Calculated properties

- KF3 (#19): r2SCAN first-neighbor distance r(F–F) 1.69 angstrom, nearest-neighbour bond length d(K–F) 2.63 angstrom
- ordered AlSeI0.5Cl0.5 (#8): r2SCAN+rVV10 nearest-neighbour bond length d(Al–Cl) 2.10 angstrom, nearest-neighbour bond length d(Al–Se) 2.44 angstrom, nearest-neighbour bond length d(Al–I) 2.47 angstrom
- TiNa2Sb2Se6 (#12): r2SCAN+rVV10 nearest-neighbour bond length d(Ti–Se) 2.57 angstrom, nearest-neighbour bond length d(Sb–Se) 2.80 angstrom, nearest-neighbour bond length d(Na–Se) 2.96 angstrom
- Fr3NdSb2O6 (P-3m1): r2SCAN nearest-neighbour bond length d(Sb–O) 1.95 angstrom, nearest-neighbour bond length d(Nd–O) 2.40 angstrom, nearest-neighbour bond length d(Fr–O) 3.21 angstrom
- In2AuBa (#63): r2SCAN nearest-neighbour bond length d(Au–In) 2.84 angstrom, nearest-neighbour bond length d(Ba–Au) 3.48 angstrom
- ordered Hf0.75Zr0.25 (#25): r2SCAN first-neighbor distance r(Hf–Hf) 3.14 angstrom, nearest-neighbour bond length d(Hf–Zr) 3.14 angstrom
- MnAl (manganese aluminum) (#129): r2SCAN nearest-neighbour bond length d(Mn–Al) 2.62 angstrom
- SrRhBN (P4/nmm): r2SCAN nearest-neighbour bond length d(B–N) 1.38 angstrom, nearest-neighbour bond length d(Rh–B) 2.28 angstrom, nearest-neighbour bond length d(Sr–N) 2.63 angstrom